| formula | space group | case | functional | remark | result |
|---|---|---|---|---|---|
| monoclinic HfO2 | P21/c | Al on Hf's site next to Si on Hf's site | HSE06 | - | complex binding energy for Al_Hf⁰ + Si_Hf⁰ ⇌ (Al_Hf–Si_Hf)⁰ (energy released on pairing) 1.00 eV; complex binding energy for Al_Hf⁻ + Si_Hf⁰ ⇌ (Al_Hf–Si_Hf)⁻ (energy released on pairing) 0.85 eV |
| ordered CdTe₀.₂S₀.₈ | I-4m2, No. 119 | antisite sulfur on the tellurium sublattice, at the allowed chemical potentials that minimize its formation energy | r²SCAN+rVV10 with HSE06 band edges | Its formation energy is below zero at every Fermi level, so either the crystal takes up this defect in bulk, or a competing phase that would limit it isn't listed | defect formation enthalpy with the Fermi energy at midgap -0.18 eV |